[r²SCAN] carbon impurity in a cavity of the amorphous Ti0.50Si0.50 overlayer at its contact with the silicon substrate (site 3, neighbouring 3 Ti and 3 Si, sample 17): extra volume due to the impurity atom = 0.211 Å³, residual energy E_res after removing the dopant = 0.00030 eV, magnitude of the residual volume change after removing the dopant = 0.043 Å³
[PET-MAD (a learned potential)] oxygen on a monolayer of Fe on Ti(0001) at +3% strain: E_ads(O) at 1/4 ML = -5.57 eV, O adsorption energy (θ = 1/4 → 1/2 ML) = -4.98 eV, energy of adsorption of additional oxygen from 1/2 up to 1 monolayer coverage = -3.59 eV, perpendicular O–substrate stretch at θ = 1/4 ML = 347 cm-1
[HSE06 + spin-orbit coupling] P replacing Ge at site 6 of an amorphous Ti0.50(Si,Ge)0.50 film in contact with Si0.5Ge0.5 (sample 4, coordination: 7 Ti, 1 Ge, 1 Si): E_seg (bulk → site) = -1.40 eV, electron barrier height shift = 0.0676 eV
[PET-MAD (a learned potential)] O on Re/Re/Ta(110) (ε = -4.8%): E_ads(O) at 1/4 ML = -4.70 eV, O adsorption energy (θ = 1/4 → 1/2 ML) = -4.48 eV, energy of adsorption of additional oxygen from 1/2 up to 1 monolayer coverage = -3.80 eV, perpendicular O–substrate stretch at θ = 1/4 ML = 524 cm-1
[r²SCAN] Sn-doped a-Ti0.50Si0.50/Si contact sample 7 (dopant on Si site 1, layer 1, coordination: 3 Ti + 3 Si): extra volume due to the impurity atom = 8.13 Å³, residual energy E_res after removing the dopant = 0.025 eV, magnitude of the residual volume change after removing the dopant = 3.1 Å³
[r²SCAN (VASP, relaxed)] B impurity occupying Si site 7 in the amorphous Ti0.50Si0.50 contact film on Si (sample 8, neighbouring atoms: 6 Ti and 2 Si): E_seg (bulk → site) = -0.421 eV, electron barrier height shift = -0.0719 eV, extra volume due to the impurity atom = -7.78 Å³
[r²SCAN (PySCF)] H3Ge–F bond activation via SiH(NH2) insertion: dissociation energy of the complex back to reactants = 13.07 kJ/mol, insertion barrier ΔE‡ = -6.64 kJ/mol, energy change of the reaction = -269.72 kJ/mol
[the mean of r²SCAN and BEEF-vdW] O/Os(1 ML)/Ir(111): E_ads(O) at 1/4 ML = -2.52 eV, work-function change Δφ at 1/4 monolayer = -0.0080 eV, swap energy of the two topmost layers of the oxygen-covered surface = 0.047 eV/atom
[PET-MAD (a learned potential, unrelaxed)] substitutional Se on Si site 5 (3 Ti and 2 Si neighbours) in plane 1 of the a-Ti0.50Si0.50/Si contact (wide sample 4): E_seg (bulk → site) = -1.49 eV
[HSE06 + spin-orbit coupling] sample 2 of the contact of amorphous Zr0.50Si0.50 on silicon with Si replaced by Sn at plane 4, site 1 (4 Si neighbours): E_seg (bulk → site) = 0.164 eV, electron barrier height shift = -0.0294 eV
[PET-MAD (a learned potential, unrelaxed)] indium incorporated interstitially in an amorphous Ti0.50(Si,Ge)0.50 film contacting Si0.5Ge0.5 (site 3 of sample 17, with 4 titanium, 3 germanium and 3 silicon neighbors): E_seg (bulk → site) = 1.01 eV
[PET-MAD (a learned potential)] Σ9(114) grain boundary in W with substitutional Si at the loose site: segregation energy normalised per defect = -1.50 eV, grain boundary excess volume = 0.814 Å
[r²SCAN (CP2K, on a learned potential's structure)] Σ3(111) GB in pure Mo: GB resistance-area product (RA) = 0.7194 fΩ m²
[PET-MAD (a learned potential)] Σ3 twist (110) grain boundary in Cu, second form, with S for its roomy atom: segregation energy normalised per defect = -0.517 eV, interfacial energy of the grain boundary = 0.487 J/m2, grain boundary excess volume = 0.830 Å
[HSE06] carbon hopping along O-Si⁴⁺-O at the +5.2%-strained Si(110)/SiO2 interface (model A, around site 8, Si-O-Si bond angles of 129° and 153°): site energy difference (final site minus initial site) = -0.718 eV, migration energy = 1.89 eV
[r²SCAN (our DFT code, relaxing)] Ir Σ3(111) with H_i at GB site 1: segregation energy normalised per defect = -0.428 eV, interfacial energy of the grain boundary = -0.882 J/m2, grain boundary excess volume = 0.551 Å